r2SCAN meta-GGA predicts that tetragonal KSr₂Ti₂TaN₆ (space group P4/nmm, no. 129) has a magnetic moment per atom of 0.00 μ_B/atom.